First-principles data

Calculations on the transition state of the gas-phase reaction Hf(CH3)2Cp2 + HOSiH2OSiH2OH → Hf(OSiH2OSiH2OH)(CH3)Cp2 + CH4 (singlet path; path: proton relay through the neighboring OH; second reactant: a molecular model of a pair of neighbouring silanols; surface modeled: silica) with ωB97X-D3(BJ) yield a d(Hf–O) of the forming bond of 2.38 Å, a Mayer bond order of the forming Hf-O bond of 0.37, a d(H–C) of the forming bond of 2.37 Å, a Mayer bond order of the forming H-C bond of 0.05, a d(H–O) of the forming bond of 3.21 Å and a Mayer bond order of the forming H-O bond of 0.00.

With r²SCAN on HSE06 geometries, we obtain for the Zn_Si-Ge_Si complex in diamond cubic silicon (space group Fd-3m) (charge -1, spin 1/2, about Cs symmetry, nucleus: Si with 4 Si at 2.36 Å, 5.91 Å from the atom with the most spin, mean of 2 alike) (remark: sensitive to the k-mesh) a N↑ − N↓ in the atom's Voronoi cell of 0.014 electrons.

With DD-RSH-CAM, we obtain for Sn_Ge in quartz-type germanium dioxide a lower end of the stable charge-state range of 0.00 e.

With HSE06 ΔSCF on r²SCAN geometries, we obtain for Nb_Ga in IGZO (InGaZnO4) (space group P2/m) (Ga and Zn ordered in rows, charge +2, atom: O with 1 Nb at 1.84 Å and 2 Zn at 2.04 Å, 1.8 Å from the defect) (remark: such values missed their lab check) an O 1s core-level shift relative to the same site in the perfect crystal of 1.46 eV and an O 1s core-level shift with respect to the site-averaged pristine bulk value of 1.52 eV.

With r2SCAN meta-GGA, we obtain for Ti_Hf in hafnium silicate (HfSiO4) (space group I41/amd) (charge 0) a mean Bader charge on 4 O atoms at 2.0 Å from the defect centre of -1.44 e, a mean Bader charge on 4 O atoms at 2.2 Å from the defect centre of -1.44 e, a mean Bader charge on 2 Si atoms at 3.0 Å from the defect centre of 3.18 e, a mean Bader charge on 4 Si atoms at 3.6 Å from the defect centre of 3.18 e and a net Bader charge of one hafnium atom located 3.6 Å from the centre of the defect of 2.74 e.

Calculations on an Cu atom dissolved interstitially in amorphous Ga2O3 (charge +2, mean over cells) with HSE06 on r²SCAN geometries (remark: not checked against measurements; a learned potential made the glass; a lower path may be missing) yield a diffusion barrier for 10 Å of travel starting at the global-minimum site of 3.28 eV.

Calculations on B_O in rock salt magnesium oxide with G0W0 from r²SCAN + r²SCAN relaxation energies (remark: an unsure finite-size correction; the host's gap may be too narrow; not converged with the cell's size; not checked against measurements) yield an E(4+/5+) - E_VBM of 2.00 eV and an E(3+/4+) - E_VBM of 2.21 eV.

With rev-vdW-DF2, we obtain for the sublimation of ZrF4 (framework structure, space group P42/m, 8 formula units per primitive cell) (remark: this method missed its lab check on differences between like compounds; probably too high, as the crystal has no thermal expansion or disorder) an entropy change on sublimation at 298 K and 1 bar of 216 J/(mol K).

With r²SCAN on HSE06 geometries, we obtain for N on O's site next to N on O's site in monoclinic HfO2 (space group P21/c) (charge +3, spin 1/2, on the O site with 3 Hf at a mean 2.08 Å and the O site with 3 Hf at a mean 2.08 Å, about C1 symmetry, nucleus: O with 4 Hf at 2.09 to 2.35 Å, 2.71 Å from the atom with the most spin) (remark: in a test radical the isotropic part was over 25% off the all-electron value) a ¹⁷O isotropic hyperfine coupling constant of -4.57 MHz and an anisotropic part b of the ¹⁷O hyperfine interaction (A∥ = a_iso + 2b) of -1.72 MHz.

With RPBE ΔSCF on r²SCAN+rVV10 geometries, we obtain for a surface Ni atom (bonded to 4 Si, and to C and Mo of the adsorbate; 0.1 Å above the adsorbate-free surface's top heavy atom) beside intact adsorbed Mo(CO)6 on pristine (010) facet of Pnma NiSi (smallest lattice constant b) (coverage 0.89 per nm²) (remark: its lab check passed, but had no case like this; the thin slab distorts; the surface is metastable, as it has a lower form; at best metastable, as a reacted form is lower; a bond of the surface opens) a Ni 2p3/2 binding energy shift relative to the substrate peak of -0.56 eV.

With r²SCAN+rVV10, we obtain for the reaction Mo(CO)5* + H2 → Mo(CO)5(H2) (which leaves the surface) on amorphous WO3 with 4.1 OH per nm² (a model of tungsten's native oxide), carrying the product of Mo(CO)6 → Mo(CO)5* + CO (1.46 nm² cell) (remark: not checked against measurements; one patch of a glass that a learned potential made; the precursor's own reaction is doubtful) an activation barrier relative to the adsorbed state of 0.57 eV, an ETS relative to the separated reactants of 0.47 eV, an adsorbed-product state energy with respect to the isolated reactants of -0.02 eV, a reaction energy from the separated reactants to the separated products of 0.58 eV and a desorption energy of the gaseous by-product of 0.60 eV.

Calculations on Al_i in niobium trialuminide (Al3Nb) (space group I4/mmm) (Al-Al dumbbell on Al's site, oriented about ⟨001⟩, D022 structure) with r²SCAN + dilute-defect thermodynamics with r²SCAN vibrations (remark: not checked against measurements) yield a log10 of the equilibrium defect site fraction (per lattice site) at 400 °C, on-stoichiometry of -26.6, a base-10 logarithm of the equilibrium number of defects per lattice site at 400 °C in off-stoichiometric material with 0.2 at.% excess aluminum of -23.0 and a base-10 logarithm of the equilibrium number of defects per lattice site at 400 °C in off-stoichiometric material with 0.2 at.% excess niobium of -29.3.